## Pb2CoTeO6 (P-1)
r2SCAN+U results
mean Bader charge (Pb): 1.45 e
mean Bader charge (Co): 1.48 e
mean Bader charge (Te): 3.40 e
mean Bader charge (O): -1.30 e

## B₄HfTa₂ (Immm)
r2SCAN results
mean Bader charge (Hf): 1.72 e
mean Bader charge (Ta): 1.15 e
mean Bader charge (B): -1.00 e

## ZnAl (Cm)
r2SCAN results
mean Bader charge (Zn): -0.36 e
mean Bader charge (Al): 0.36 e

## InLa₂Si₂ (P4/mbm)
r2SCAN results
mean Bader charge (La): 1.37 e
mean Bader charge (In): -0.39 e
mean Bader charge (Si): -1.18 e

## AsOYZn (R-3m)
r2SCAN results
mean Bader charge (Y): 2.12 e
mean Bader charge (Zn): 0.58 e
mean Bader charge (As): -1.24 e
mean Bader charge (O): -1.45 e

## MoPd (Pmma)
r2SCAN results
mean Bader charge (Mo): 0.61 e
mean Bader charge (Pd): -0.61 e

## FeMn₃P₂ (Pmc2₁)
r2SCAN results
mean Bader charge (Mn): 0.69 e
mean Bader charge (Fe): 0.25 e
mean Bader charge (P): -1.16 e

## La6Au2N (P21/c)
r2SCAN results
mean Bader charge (La): 1.04 e
mean Bader charge (Au): -2.09 e
mean Bader charge (N): -1.82 e

## CdSeCl (P2/m)
r2SCAN+rVV10 results
mean Bader charge (Cd): 0.98 e
mean Bader charge (Se): -0.34 e
mean Bader charge (Cl): -0.65 e

## HfMg₄Pt₅ (P4/mmm)
r2SCAN results
mean Bader charge (Mg): 1.63 e
mean Bader charge (Hf): 1.88 e
mean Bader charge (Pt): -1.68 e

## IrSn₂Y₆ (P-62m)
r2SCAN results
mean Bader charge (Y): 1.40 e
mean Bader charge (Ir): -3.61 e
mean Bader charge (Sn): -2.40 e

## AgLa₃SiTe₇ (P6₃)
r2SCAN+rVV10 results
mean Bader charge (Ag): 0.00 e
mean Bader charge (La): 1.74 e
mean Bader charge (Si): 0.88 e
mean Bader charge (Te): -0.87 e

## AuCu₄La₂Si₃ (P-4m2)
r2SCAN results
mean Bader charge (La): 1.56 e
mean Bader charge (Cu): -0.29 e
mean Bader charge (Au): -0.75 e
mean Bader charge (Si): -0.41 e

## La3InSn4 (Fmm2)
r2SCAN results
mean Bader charge (La): 1.37 e
mean Bader charge (In): -0.48 e
mean Bader charge (Sn): -0.91 e

## Co₄LaNaP₄ (P4/mmm)
r2SCAN results
mean Bader charge (Na): 0.83 e
mean Bader charge (La): 1.53 e
mean Bader charge (Co): 0.11 e
mean Bader charge (P): -0.70 e

## Y8Ir (P-62m)
r2SCAN results
mean Bader charge (Y): 0.34 e
mean Bader charge (Ir): -2.75 e

## Cu₄InMg (F-43m)
r2SCAN results
mean Bader charge (Mg): 1.60 e
mean Bader charge (Cu): -0.41 e
mean Bader charge (In): 0.05 e

## CsNaTiS3 (C2/c)
r2SCAN+rVV10 results
mean Bader charge (Cs): 0.81 e
mean Bader charge (Na): 0.86 e
mean Bader charge (Ti): 1.85 e
mean Bader charge (S): -1.17 e

## Cs7Au5O2 (Immm)
r2SCAN results
mean Bader charge (Cs): 0.78 e
mean Bader charge (Au): -0.60 e
mean Bader charge (O): -1.24 e

## CaSi₃Sr (Cmcm)
r2SCAN results
mean Bader charge (Sr): 1.31 e
mean Bader charge (Ca): 1.33 e
mean Bader charge (Si): -0.88 e

## NpRh₃S₈Tl₃ (R-3m)
r2SCAN results
mean Bader charge (Tl): 0.63 e
mean Bader charge (Rh): 0.60 e
mean Bader charge (Np): 1.96 e
mean Bader charge (S): -0.70 e

## CdNa₂P₂Rb₂ (R-3m)
r2SCAN+rVV10 results
mean Bader charge (Rb): 0.72 e
mean Bader charge (Na): 0.81 e
mean Bader charge (Cd): 0.03 e
mean Bader charge (P): -1.54 e

## MoAl2 (Cmcm)
r2SCAN results
mean Bader charge (Mo): -2.11 e
mean Bader charge (Al): 1.05 e

## SrAg2GeSe4 (I222)
r2SCAN+rVV10 results
mean Bader charge (Ag): 0.29 e
mean Bader charge (Sr): 1.56 e
mean Bader charge (Ge): 1.03 e
mean Bader charge (Se): -0.80 e

## PbSe₂Sn (P4/mmm)
r2SCAN+rVV10 results
mean Bader charge (Pb): 0.94 e
mean Bader charge (Sn): 0.91 e
mean Bader charge (Se): -0.93 e

## GeInSr₂ (Amm2)
r2SCAN results
mean Bader charge (Sr): 1.33 e
mean Bader charge (In): -1.07 e
mean Bader charge (Ge): -1.60 e

## Co₅PdPt₆ (Cmmm)
r2SCAN results
mean Bader charge (Co): 0.62 e
mean Bader charge (Pd): -0.02 e
mean Bader charge (Pt): -0.51 e

## Ni₂TaZn (P4/mmm)
r2SCAN results
mean Bader charge (Ta): 0.89 e
mean Bader charge (Ni): -0.54 e
mean Bader charge (Zn): 0.18 e

## F₆SnYb (R-3)
r2SCAN results
mean Bader charge (Yb): 1.96 e
mean Bader charge (Sn): 2.71 e
mean Bader charge (F): -0.78 e

## InPd₂Pt₉ (P4/mmm)
r2SCAN results
mean Bader charge (Pd): 0.18 e
mean Bader charge (Pt): -0.17 e
mean Bader charge (In): 1.17 e

## Chevrel-phase DyMo₆Se₈
r2SCAN results
mean Bader charge (Dy): 1.93 e
mean Bader charge (Mo): 0.82 e
mean Bader charge (Se): -0.85 e

## As₄BaFe₈ (I4/m)
r2SCAN results
mean Bader charge (Ba): 1.31 e
mean Bader charge (Fe): 0.33 e
mean Bader charge (As): -0.99 e